According to r²SCAN, a neutral In-on-Bi antisite in In9SnBi2 (P4/mmm) (24-atom cell) (remark: doubtful: the cells may differ in a second way, such as a distortion that only some of them made, so their differences needn't come from the stated change) has a largest displacement of a host atom of 0.532 Å.
According to PBEsol, antimony incorporated on the silicon sublattice (Sb_{Si}) in cubic Ta₄SiSe₈ (F-43m, no. 216) (1 in 4) has a substitutional energy of 0.20 eV.
According to N12-SX, a nanosheet of SnGeBi₄Te₈ has a conduction band minimum below the vacuum level of 3.96 eV.
According to PBEsol, monoclinic platinum zinc lead antimonide Pt₆Zn₂PbSb₃ (Pm, no. 6) has an enthalpy of formation of -0.37 eV per atom.
At the r²SCAN level, tetragonal FeMn₂GeN (I4/mcm, no. 140) (remark: doubtful: a missing or small moment may come from starting with too little spin, or none) shows a mean density of states in a window of roughly ±0.4 eV centred on EF of 0.844 states/eV per atom.
At the rev-vdW-DF2 level, bismuth incorporated on the tellurium sublattice (Bi_{Te}) in trigonal TiHfSe₃Te (P3m1, no. 156) (1 in 4) shows a mean density of states in a window of roughly ±0.4 eV centred on EF of 0.433 states/eV per atom.
At the r2SCAN+rVV10 level, hexagonal MoCo₅ intermetallic (P-62m, no. 189) (remark: doubtful) shows a cell volume per atom of 11.2 A^3/atom.
According to r²SCAN, cubic ordered W₀.₅Mo₀.₅(111) surface (Fd-3m, no. 227) (7.3 Å film) has a mean nearest-neighbour distance of 2.580 Å, a vertical distance between the film's topmost and bottommost nuclei of 5.860 Å and a shortest interatomic distance of 2.498 Å.
According to PBEsol, tetragonal ScHfAu₄ intermetallic (P4/mmm, no. 123) has a bulk modulus B0 of 159 GPa.
According to r²SCAN, orthorhombic Ni₅Ga₆ intermetallic (Immm, no. 71) has a cell volume per atom of 12.6 A^3/atom.
According to LDA, a neutral carbon vacancy defect (Vac_{C}) (site 1 of 4) in trigonal ordered Ge₁.₇₅Si₀.₂₅C (P3m1, no. 156) (36-atom cell) has a mean density of states in a window of roughly ±0.4 eV centred on EF of 0.162 states/eV per atom.
At the r²SCAN level, monoclinic CoRuAg₃Cu₃ intermetallic (P2/m, no. 10) (remark: doubtful) shows an enthalpy of formation of 0.27 eV per atom.
At the MACE-MPA-0 (machine-learned potential) level, Zr3TiGe2 (Fmm2) shows a cell volume per atom of 19.2 A^3/atom.
According to DD-PBE0, a neutral Ga vacancy (site 2 of 2) in Ga2B3N5 (Cm) (30-atom cell) has a calculated largest spacing between adjacent energy levels near the Fermi level of 2.287 eV, a calculated energy gap between occupied and unoccupied states of 1.302 eV, a total spin magnetic moment of the cell of 2.997 μ_B and a highest spin magnetic moment among all atomic sites of 0.520 μ_B.
According to WC, a (110)-oriented surface of tetragonal Mg₃PtAu₂ intermetallic (P4/mmm, no. 123) (4.5 Å film) (remark: doubtful) has a work function φ of 3.61 eV.
According to r2SCAN+rVV10, a neutral oxygen vacancy defect (Vac_{O}) (next to 1 Mn) in tetragonal MnY₂AsO₈ (I-4m2, no. 119) (36-atom cell) has a total spin magnetic moment of the cell of 8 μ_B and a highest spin magnetic moment among all atomic sites of 3.021 μ_B.